Au<sub>2</sub>SnY (Fm-3m) / r2SCAN / net magnetic moment: 0.00 μB/atom
MoO<sub>4</sub>Pb<sub>2</sub> (P2<sub>1</sub>/c) / r2SCAN+U / net magnetic moment: 0.29 μB/atom
MgTe2 (Pnnm) / r2SCANh / net magnetic moment: 0.00 μB/atom
LiPa<sub>2</sub>Ru<sub>4</sub>Sn (P4/mmm) / r2SCAN / net magnetic moment: 0.00 μB/atom
CdO<sub>4</sub>Sc<sub>2</sub> (Pnma) / r2SCAN / net magnetic moment: 0.00 μB/atom
InNb<sub>5</sub>SbTa (Pmm2) / r2SCAN / net magnetic moment: 0.00 μB/atom
Re3Si4Te3 (Im-3m) / HSEsol / net magnetic moment: 0.00 μB/atom
N<sub>3</sub>NbTh<sub>2</sub> (Immm) / r2SCAN / net magnetic moment: 0.00 μB/atom
COZr<sub>2</sub> (C2/c) / r2SCAN / net magnetic moment: 0.00 μB/atom
Ge<sub>6</sub>Ir<sub>7</sub>Sc<sub>4</sub> (Im-3m) / r2SCAN / net magnetic moment: 0.00 μB/atom
Zr2WSiS8 (P312) / r2SCAN+rVV10 / net magnetic moment: 0.00 μB/atom
GeNb<sub>2</sub> (Pmmn) / r2SCAN / net magnetic moment: 0.00 μB/atom
Al<sub>4</sub>As<sub>2</sub>S<sub>3</sub> (C2) / r2SCAN / net magnetic moment: 0.00 μB/atom
PtS<sub>2</sub> (P-3m1) / vdW-DF-cx / net magnetic moment: 0.00 μB/atom
HgCd2S3 (I-4m2) / r2SCAN+rVV10 / net magnetic moment: 0.00 μB/atom
In4SbAs3 (P-43m) / r2SCAN+rVV10 / net magnetic moment: 0.00 μB/atom